According to HSE06 hybrid DFT, substitutional Nb on the Ta site (Nb_Ta) in Fe4TaSc (space group F-43m) (substitution level 1/4) has a ΔE_sub of 0.02 eV.
According to r2SCAN meta-GGA, Mn6CN2 (space group P-31m) has a D(E) averaged from about 0.4 eV below to about 0.4 eV above E_F of 0.532 states/eV per atom, a spin polarization ratio near the Fermi energy of -12.97 % and a maximum site-projected spin moment of 2.531 μ_B.
According to DFT (PBEsol), a (0001) slab of Fe2Ru2V3 (thickness: approx. 12 Å, indexing: ordered cell, substitution: Co for outermost Fe) has an average nearest-neighbour interatomic distance of 2.355 Å, a vertical distance between the top and bottom atoms of 10.14 Å and a nearest-neighbour distance from a substitution site to the rest of the slab of 2.112 Å.
At the r²SCAN+rVV10 level, a sheet of HgPH3 (space group P21/m) (1 layer) shows a cleavage energy E_cl of 0.27 J/m^2.
According to r2SCAN meta-GGA, substitutional Y on the Pt site (Y_Pt) in A15 PtTi3 (substitution level 1/8) has a lattice constant a of 5.077 Å, an average distance from the dopant site to its 12 nearest neighbors of 2.986 Å and a volume change per atom of 3.100 %.
According to HISS, the (100) surface of CdHgS2 (space group P-4m2) (18.6 Å film) has a calculated E_g^dir of 1.892 eV.
At the DFT (PBEsol) level, substitutional Ca (Ca_Au) in fcc Au (Ca doping level: 6.25%) shows a lattice constant a of 4.113 Å, an average distance from the dopant site to its 12 nearest neighbors of 2.929 Å and a volume change per atom of 2.300 %.
At the r2SCAN meta-GGA level, Cu substituting for Au (next to 10 Au and 2 Sn) in Au5Sn (space group R32) (1 in 20) shows an average distance from the dopant site to its 12 nearest neighbors of 2.896 Å and a volume change per atom of -1.206 %.
According to HISS, a neutral Se-site vacancy (V_Se) (site 3 of 5) in W2Nb2S3Se5 (space group Pm) (calculated in a cell of 24 atoms) has a D(E) averaged from about 0.4 eV below to about 0.4 eV above E_F of 0.252 states/eV per atom.
According to r2SCAN meta-GGA, a neutral S vacancy in Li4SSe (space group P4/mmm) (48-atom cell, from the pure elements) has an energy of formation of 5.31 eV.
According to MACE-MPA-0 (machine-learned potential), a neutral Cd-site vacancy (V_Cd) (next to 2 Se and 2 Te) in Cd8SSe2Te5 (space group Pmm2) (supercell size: 32 atoms, reference: pure elements) has an energy of formation of 1.80 eV.
According to rev-vdW-DF2, the (11-20) surface plane of AlMoN2 (space group P3m1) (9.0 Å thick film) has a vacuum work function of 3.99 eV.
According to DFT (PBEsol), shandite-type Tl2Pd3S2 has a bulk modulus B_0 of 70 GPa.
At the r2SCAN meta-GGA level, the (11-20) surface of LiCeCu2P2 (space group P-3m1) (4.0 Å film) (remark: doubtful: it includes the strain energy of another functional's geometry) shows a γ_surf of 1.01 J/m^2.
At the HISS level, a (10-10) slab of CrGe (thickness ≈ 12 Å, Ga substituted for the outermost Ge) shows a vacuum work function of 4.17 eV.
According to mBEEF, a neutral Ag-on-In antisite in Mg9AgIn2 (space group P4/mmm) (48-atom cell, from the pure elements) (remark: doubtful: it includes the strain energy of another functional's geometry) has an energy of formation of 0.03 eV.